First-principles data

C9H5N in P-1, at 1.5 GPa
functional: r2SCAN+D3(BJ)
longest distance from C to its first shell of neighbours: 1.407 Å
change in volume: -10.19 %

orthorhombic YCrFeCoC in Pmmm
functional: DFT-PBEsol
longest distance from C to its first shell of neighbours: 1.985 Å

monoclinic Zr2Ti2MoC4 in Cm, -3% isotropic strain within the (001) plane
functional: DFT-r2SCAN
longest distance from C to its first shell of neighbours: 2.347 Å
strain normal to the (001) plane: 1.537 %

CF3I in Cmce, at 0.5 GPa
functional: r2SCAN+D3(BJ)
longest distance from C to its first shell of neighbours: 1.330 Å
change in volume: -5.905 %

C18H12N4 in P-1, at 1.5 GPa
functional: r2SCAN+D3(BJ)
longest distance from C to its first shell of neighbours: 1.437 Å
change in volume: -9.524 %

orthorhombic U4B3C5 in Pmm2, +3.6% [100] uniaxial strain
functional: DFT-r2SCAN
longest distance from C to its first shell of neighbours: 1.574 Å
mean transverse strain: -0.874 %

monoclinic C6HBr2N3O6 in C2, P = 3 GPa
functional: r2SCAN+D3(BJ)
longest distance from C to its first shell of neighbours: 1.469 Å
change in volume: -12.85 %

triclinic CF5NS2 in P-1
functional: HSE06+D3
longest distance from C to its first shell of neighbours: 1.215 Å

orthorhombic C4H12Si in Pnma
functional: HSE06+D3
longest distance from C to its first shell of neighbours: 1.093 Å

Sc2TaC2 in C2/c, -2% biaxial strain in the (001) plane
functional: DFT-r2SCAN
longest distance from C to its first shell of neighbours: 2.340 Å
strain normal to the (001) plane: 0.841 %

triclinic C12H12N2Te2 in P-1
functional: HSE06+D3
longest distance from C to its first shell of neighbours: 1.491 Å

monoclinic C5H5NO3S in P21/c, P = 6 GPa
functional: r2SCAN+D3(BJ)
longest distance from C to its first shell of neighbours: 1.380 Å
change in volume: -15.85 %

triclinic C13H12N2O2 in P-1, +2.4% isotropic strain within the (001) plane
functional: HSE06+D3
remark: doubtful: a label or description may not fit the structure that was computed
longest distance from C to its first shell of neighbours: 1.517 Å

monoclinic C2HgN2Se2 in C2/m, P = 0.5 GPa
functional: HSE06+D3
longest distance from C to its first shell of neighbours: 1.163 Å
change in volume: -4.985 %

monoclinic TaW3C2N2 in Cm, -0.8% [001] uniaxial strain
functional: DFT-r2SCAN
longest distance from C to its first shell of neighbours: 2.211 Å
mean transverse strain: 0.192 %

triclinic Sc2W2BC2 in P1, +1.6% isotropic strain within the (001) plane
functional: DFT-r2SCAN
longest distance from C to its first shell of neighbours: 2.382 Å
strain normal to the (001) plane: -0.656 %

triclinic C18H4Cl4As4S4 in P-1, -3% [001] uniaxial strain
functional: r2SCAN+D3(BJ)
longest distance from C to its first shell of neighbours: 1.398 Å
mean transverse strain: 1.268 %

monoclinic C26H16O2 in P21/c, +2% isotropic strain within the (010) plane
functional: r2SCAN+D3(BJ)
longest distance from C to its first shell of neighbours: 1.446 Å

triclinic C20H17N3O3 in P1
functional: rVV10
longest distance from C to its first shell of neighbours: 1.513 Å

orthorhombic V3PbC in Cmcm, P = 16 GPa
functional: DFT-r2SCAN
longest distance from C to its first shell of neighbours: 1.989 Å
change in volume: -9.034 %

orthorhombic CO2 in Pbcn, -2.25% isotropic strain within the (100) plane
functional: HSE06+D3
longest distance from C to its first shell of neighbours: 1.162 Å

orthorhombic C13H9NSe in P212121, P = 4 GPa
functional: r2SCAN+D3(BJ)
longest distance from C to its first shell of neighbours: 1.440 Å
change in volume: -16.61 %

Zr3W3C5 in Cm, -1% biaxial strain in the (001) plane
functional: DFT-r2SCAN
longest distance from C to its first shell of neighbours: 2.347 Å
strain normal to the (001) plane: 0.674 %

monoclinic C9H3Cl2NO2S in C2/c, P = 3 GPa
functional: HSE06+D3
longest distance from C to its first shell of neighbours: 1.413 Å
change in volume: -15.56 %

orthorhombic VFe2C in Pna21, -0.75% [100] uniaxial strain
functional: DFT-PBEsol
longest distance from C to its first shell of neighbours: 2.399 Å
mean transverse strain: 0.276 %

orthorhombic Si2CGe in Cmm2, +3% [001] uniaxial strain
functional: DFT-r2SCAN
longest distance from C to its first shell of neighbours: 2.074 Å
mean transverse strain: -0.715 %

monoclinic C30H18 in P21/c, P = 2 GPa
functional: HSE06+D3
longest distance from C to its first shell of neighbours: 1.454 Å
change in volume: -10.48 %

monoclinic C16H28CuN2O2 in C2/c, -1.5% isotropic strain within the (100) plane
functional: HSE06+D3
longest distance from C to its first shell of neighbours: 1.504 Å

triclinic C12H7NO3 in P-1, P = 3 GPa
functional: HSE06+D3
longest distance from C to its first shell of neighbours: 1.437 Å
change in volume: -14.06 %

monoclinic C6H6INO in P21, P = 1 GPa
functional: HSE06+D3
longest distance from C to its first shell of neighbours: 1.500 Å
change in volume: -7.498 %

triclinic C26H26S2 in P-1, P = 4 GPa
functional: r2SCAN+D3(BJ)
longest distance from C to its first shell of neighbours: 1.493 Å
change in volume: -16.84 %

monoclinic C8H10N2 in P21/c, P = 4 GPa
functional: r2SCAN+D3(BJ)
longest distance from C to its first shell of neighbours: 1.154 Å
change in volume: -15.83 %